Simulation summary

We ran DFT (LDA) on Br_F in a sheet of TiF (titanium fluoride) (sublattice concentration 1/18) and found that its N(E) within ~0.4 eV of EF is 0.378 states/eV per atom.
We ran DFT-HSE06 on a neutral N interstitial in ZrTi5N6 (P4/mmm) (48-atom cell) and found that its N(E) within ~0.4 eV of EF is 0.306 states/eV per atom.
We ran GAM on the Fe-Co compound Fe6Co (R-3m) and found that its N(E) within ~0.4 eV of EF is 0.628 states/eV per atom, its spin polarisation near the Fermi level is -55.48 % and its highest spin moment of any atom is 2.683 μ_B.
When Ta3W4N7 (tantalum tungsten nitride) (P-6m2) is calculated with DFT-HSE06, the N(E) within ~0.4 eV of EF is 0.349 states/eV per atom, the GH is 219.0 GPa, the VRH-averaged elastic modulus E is 555.0 GPa, the elastic stiffness c11 is 703.5 GPa, the elastic stiffness c12 is 188.5 GPa and the elastic stiffness c13 is 252.0 GPa.
We ran DFT-PBEsol on La5NiTe2 (lanthanum nickel telluride) (Pbam) and found that its N(E) within ~0.4 eV of EF is 1.189 states/eV per atom, its GH is 21.99 GPa, its VRH-averaged elastic modulus E is 57.83 GPa, its ν_VRH is 0.315, its longitudinal wave velocity of the polycrystalline aggregate is 3.364 km s⁻¹ and its speed of sound (shear waves, polycrystal) is 1.748 km s⁻¹.
When the Sr-La-Pt compound Sr3LaPt8 (Cm) is calculated with DFT-HSE06, the N(E) within ~0.4 eV of EF is 0.514 states/eV per atom.
We ran DFT-PBEsol on Cl_O (6-fold site) in Ca10Bi4O3 (calcium bismuth oxide) (I4/mmm) (sublattice concentration 1/6) and found that its N(E) within ~0.4 eV of EF is 0.505 states/eV per atom.
We ran DFT-r2SCAN on Sn_Zn (next to 2 Ga and 1 Zn) in Hf-Zn-Ga compound Hf2Zn3Ga (Pmm2) (sublattice concentration 1/18) and found that its N(E) within ~0.4 eV of EF is 0.371 states/eV per atom.
We ran DFT-PBEsol on Zr_Ta (next to 7 Mo and 7 Ta) in Ta-Mo compound Ta3Mo2 (R-3m) (sublattice concentration 1/21) and found that its N(E) within ~0.4 eV of EF is 0.779 states/eV per atom.
When Mn3Si (manganese silicide) (Fm-3m) is calculated with LAK, the N(E) within ~0.4 eV of EF is 0.639 states/eV per atom, the spin polarisation near the Fermi level is 36.23 % and the highest spin moment of any atom is 3.072 μ_B. When it is measured, the ordered moment is 0.19 μB (DO3, for Mn, A,C site).
When a neutral Y-on-Cu antisite in Y2Ru3Cu (R-3m) (24-atom cell) is calculated with r²SCAN-L, the N(E) within ~0.4 eV of EF is 1.020 states/eV per atom.
When Zn_Mg in Sr-Mg compound Sr4Mg3 (Cmmm) (sublattice concentration 1/12) is calculated with HSE12, the N(E) within ~0.4 eV of EF is 0.820 states/eV per atom.
We ran HSEsol on Ge3BiGaTe6 (Cm) (remark: doubtful: the average over energy may be far from the value at the Fermi level itself, and can even change the other way) and found that its N(E) within ~0.4 eV of EF is 0.282 states/eV per atom.
When the Sc-Ir-Pd-Zn compound Sc4Ir2PdZn (R-3m) is calculated with HSE03, the N(E) within ~0.4 eV of EF is 0.441 states/eV per atom.
When Cd substituting for Si in CsCl-type RuSi (Pm-3m) (1 in 16) is calculated with optB88-vdW, the N(E) within ~0.4 eV of EF is 0.189 states/eV per atom.
When W3ReS2Se6 (Pm) is calculated with rVV10, the N(E) within ~0.4 eV of EF is 0.214 states/eV per atom.
When YCo2SiP (I4mm) is calculated with DFT-HSE06, the N(E) within ~0.4 eV of EF is 0.343 states/eV per atom, the spin polarisation near the Fermi level is 1.15 % and the highest spin moment of any atom is 0.918 μ_B.
When Ba2SnBiO6 (barium tin bismuth oxide) (Fm-3m) is calculated with AM05+U+SOC, the N(E) within ~0.4 eV of EF is 0.105 states/eV per atom.
When Rh_Co (next to 11 Co and 1 Cr) in Cr-Co compound CrCo8 (I4/mmm) (sublattice concentration 1/24) is calculated with DFT-PBEsol (remark: doubtful), the N(E) within ~0.4 eV of EF is 1.274 states/eV per atom, the spin polarisation near the Fermi level is -42.68 %, the net spin magnetic moment per cell is 25.24 μ_B and the highest spin moment of any atom is 1.603 μ_B.
When the Ir-Pt compound Ir4Pt5 (I4/mmm) is calculated with DFT-HSE06, the N(E) within ~0.4 eV of EF is 1.075 states/eV per atom.
When Ca_Y in YSi2 (yttrium silicide) (P6/mmm) (sublattice concentration 1/8) is calculated with DFT-r2SCAN, the N(E) within ~0.4 eV of EF is 0.505 states/eV per atom.
We ran OFR2 on Bi_Nb in NbB2 (niobium boride) (P-3m1) (sublattice concentration 1/18) and found that its N(E) within ~0.4 eV of EF is 0.351 states/eV per atom.
When ZrWMo2S8 (zirconium tungsten molybdenum sulfide) (P-6m2) is calculated with optB88-vdW (remark: doubtful: the cell's symmetry or starting geometry may have kept it from a lower structure), the N(E) within ~0.4 eV of EF is 0.142 states/eV per atom.
We ran DFT (LDA) on neutral N_i in Ag-Al compound Ag4Al7 (P1) (33 atoms/cell) and found that its N(E) within ~0.4 eV of EF is 0.307 states/eV per atom.